| Compound | Symmetry | Functional | Result |
|---|---|---|---|
| PdRb2F6 | No. 186 | r²SCAN | mean Bader charge (Rb) 0.93 e; mean Bader charge (Pd) 1.86 e; mean Bader charge (F) -0.62 e |
| Pu2PaK3S6 | No. 12 | r2SCAN+rVV10 | mean Bader charge (K) 0.80 e; mean Bader charge (Pa) 2.18 e; mean Bader charge (Pu) 1.69 e; mean Bader charge (S) -1.33 e |
| YSnS | P4/nmm | r²SCAN | mean Bader charge (Y) 1.90 e; mean Bader charge (Sn) -0.47 e; mean Bader charge (S) -1.43 e |
| AuZr2 | No. 12 | r²SCAN | mean Bader charge (Zr) 0.73 e; mean Bader charge (Au) -1.46 e |
| SnGa2LiBr5 | No. 36 | r2SCAN+rVV10 | mean Bader charge (Li) 0.89 e; mean Bader charge (Ga) 0.67 e; mean Bader charge (Sn) 1.17 e; mean Bader charge (Br) -0.68 e |
| AlIrY | No. 62 | r²SCAN | mean Bader charge (Y) 1.68 e; mean Bader charge (Ir) -3.26 e; mean Bader charge (Al) 1.58 e |
| PtIr2Mg3Y2La | No. 38 | r²SCAN | mean Bader charge (La) 1.30 e; mean Bader charge (Y) 1.65 e; mean Bader charge (Mg) 1.45 e; mean Bader charge (Ir) -2.78 e; mean Bader charge (Pt) -3.37 e |
| Ag2F3 | No. 167 | r²SCAN | mean Bader charge (Ag) 1.03 e; mean Bader charge (F) -0.69 e |
| Y6HfS8 | Fm-3m | r²SCAN | mean Bader charge (Y) 1.80 e; mean Bader charge (Hf) 1.90 e; mean Bader charge (S) -1.58 e |
| TiAgRbF6 | No. 149 | r²SCAN | mean Bader charge (Rb) 0.94 e; mean Bader charge (Ag) 0.81 e; mean Bader charge (Ti) 2.54 e; mean Bader charge (F) -0.72 e |
| C13H9AlBCl6N | No. 2 | r2SCAN+rVV10 | mean Bader charge (N) -1.62 e; mean Bader charge (H) 0.09 e; mean Bader charge (Al) 2.46 e; mean Bader charge (B) 2.19 e; mean Bader charge (C) 0.06 e; mean Bader charge (Cl) -0.78 e |
| NiV3P2 | No. 6 | r²SCAN | mean Bader charge (V) 0.97 e; mean Bader charge (Ni) -0.14 e; mean Bader charge (P) -1.38 e |